DFT results

When PtBi2O6 (space group P-31c) is calculated with r2SCAN+rVV10, the enthalpy of formation is -1.0 eV per atom. We ran DFT-r2SCAN on Al3O5H (space group C2) and found that its enthalpy of formation is -2.9 eV per atom. When ZrGaO4 (space group P2_1/c) is calculated with DFT-r2SCAN, the enthalpy of formation is -2.6 eV per atom. We ran DFT-r2SCAN on Li3Te2 (space group P-3m1) and found that its enthalpy of formation is -1.0 eV per atom. We ran DFT-r2SCAN on Au5Ag24 (space group I-43m) and found that its enthalpy of formation is 0.0 eV per atom. We ran r2SCAN+U on In2MnZnCu2O6 (space group Pm) and found that its enthalpy of formation is -1.5 eV per atom. When In2BaGe2As2 (space group R3m) is calculated with r2SCAN+rVV10, the enthalpy of formation is -0.5 eV per atom. When Sr2HfReO6 (space group Fm-3m) is calculated with DFT-r2SCAN, the enthalpy of formation is -3.0 eV per atom.